Simulation summary

Q: What does HISS give for HfPdNiAl in P-3m1?
A: The electronic DOS in a window of about ±0.2 eV centered on the Fermi energy is 0.411 states/eV per atom.

Task: estimate the r2SCAN meta-GGA result for the (100) surface of NiBaGe in Pnma, no. 62 (film thickness 5.9 Å).
Answer: electronic DOS in a window of about ±0.2 eV centered on the Fermi energy 0.668 states/eV per atom

Task: estimate the HSE06 hybrid DFT result for the (110) surface of Mg3BN3 in P4/mmm (6.5 Å film).
Answer: calculated direct band gap 2.164 eV

Task: estimate the HSE12 result for orthorhombic ZnSiN$_2$.
Answer: calculated widest gap in the density of states around E$_F$ 5.324 eV and calculated energy of the lowest unoccupied state relative to the highest occupied state 5.324 eV

Q: What does OFR2 give for the (110) surface of AgCaF$_4$ in I4$_1$/a, no. 88 (film thickness 8.1 Å)?
A: The electron affinity is 6.9 eV.

Q: What does TM give for Zr3Fe4In in C2/m?
A: The electronic DOS in a window of about ±0.4 eV centered on the Fermi energy is 0.915 states/eV per atom.

Q: What does TM give for a neutral vacancy on the Sc sublattice (VSc) (8-fold site) in AuPt$_2$Sc$_3$ in P4/mmm, no. 123 (24 atoms per supercell, pure elements as reference) (remark: doubtful: it includes the strain energy of another functional's geometry)?
A: The formation energy E$_f$ is 3.2 eV.

Task: estimate the HSE06 hybrid DFT result for the (110) surface of In$_3$PtY$_4$ in P4/mmm, no. 123 (film thickness 12.5 Å).
Answer: calculated bandgap 0.0 eV

Task: estimate the HSE06 hybrid DFT result for the (11$\bar{2}$0) surface of Rh$_4$TiMg$_3$ in R$\bar{3}$m, no. 166 (film thickness 4.3 Å).
Answer: calculated bandgap 0.0 eV

Q: What does optPBE-vdW give for the (100) surface of Zr$_2$Ge in I4/mmm, no. 139 (film thickness 3.9 Å)?
A: The electronic DOS in a window of about ±0.2 eV centered on the Fermi energy is 1.456 states/eV per atom.

Q: What does r2SCAN+rVV10 give for a neutral vacancy on the vanadium sublattice (v$_{V}$) (site 1 of 3) in AlMn$_6$V$_5$ in Immm, no. 71 (24-atom simulation cell) (remark: doubtful)?
A: The electronic DOS in a window of about ±0.4 eV centered on the Fermi energy is 0.544 states/eV per atom, the spin polarisation of the electronic states near the Fermi level is -1.78 %, the total spin moment per cell is 11.17 μB and the highest spin magnetic moment among all atomic sites is 2.957 μB.

Task: estimate the GGA-PBEsol result for a neutral vacancy on the Ca sublattice (VCa) in Y$_2$Mg$_6$Ca in P$\bar{3}$1m, no. 162 (54 atoms per supercell, pure elements as reference).
Answer: formation energy E$_f$ 1.1 eV

Q: What does HSE06 hybrid DFT give for a neutral S vacancy (next to 2 Cd and 2 Mg) in MgCd5S2Te4 in Cm (24-atom cell)?
A: The calculated widest gap in the density of states around E$_F$ is 1.577 eV and the calculated energy of the lowest unoccupied state relative to the highest occupied state is 1.577 eV.

Task: estimate the r2SCAN meta-GGA result for a Fe atom occupying a Ti lattice site (FeTi) (6-fold site) in ε-TiO (site fraction 1/18) (remark: doubtful: the average over energy may be far from the value at the Fermi level itself, and can even change the other way).
Answer: electronic DOS in a window of about ±0.4 eV centered on the Fermi energy 0.166 states/eV per atom

Q: What does r2SCAN meta-GGA give for Ti4SiC2As in P-6m2?
A: The volume is 13 Å3/atom.

Task: estimate the TM result for the (111) surface of Pb$_3$Yb in Pm$\bar{3}$m, no. 221 (film thickness 5.6 Å) (remark: doubtful).
Answer: electronic DOS in a window of about ±0.2 eV centered on the Fermi energy 0.590 states/eV per atom

Q: What does GGA-PBEsol give for Ta$_2$Ca$_2$O$_7$ in C2/m, no. 12?
A: The calculated bandgap is 4.6 eV.

Task: estimate the GGA-PBEsol result for a (0001)-oriented film of Sc$_3$YMg$_3$ (roughly 13 angstroms thick, using the ordered phase's crystallographic axes, outermost magnesium atoms replaced by cadmium).
Answer: average nearest-neighbor distance 3.067 Å, out-of-plane distance between the outermost atoms 10.73 Å and distance from a substituted site to the nearest host atom in the film 3.023 Å

Q: What does optB88-vdW give for a neutral native O interstitial (O$_{i}$) in NbAlSr$_2$O$_6$ in I4/m, no. 87 (40 atoms per supercell, pure elements as reference) (remark: doubtful: it includes the strain energy of another functional's geometry)?
A: The formation energy E$_f$ is 1.9 eV.

Q: What does DFT-LDA give for the (001) surface of FeSb2 in Pnnm (7.8 Å film) (remark: doubtful: the average over energy may be far from the value at the Fermi level itself, and can even change the other way)?
A: The electronic DOS in a window of about ±0.2 eV centered on the Fermi energy is 0.948 states/eV per atom.

Q: What does HSE06 hybrid DFT give for Nb3W3Mo2 in Immm?
A: The electronic DOS in a window of about ±0.4 eV centered on the Fermi energy is 0.438 states/eV per atom.

Task: estimate the SOGGA result for the (110) surface of ZnCoTi$_2$ in P4/mmm, no. 123 (film thickness 6.3 Å).
Answer: electronic DOS in a window of about ±0.2 eV centered on the Fermi energy 1.034 states/eV per atom, spin polarisation of the electronic states near the Fermi level 15.09 % and highest spin magnetic moment among all atomic sites 0.949 μB

Q: What does HSE06 hybrid DFT give for a neutral interstitial B atom (B$_{i}$) in Ga$_9$ZrSc$_2$ in P4/mmm, no. 123 (48 atoms per supercell, pure elements as reference) (remark: doubtful: it includes the strain energy of another functional's geometry)?
A: The formation energy E$_f$ is 2.1 eV.

Q: What does r2SCAN+rVV10 give for AlGaPSb in Cm, no. 8?
A: The volume is 24 Å3/atom.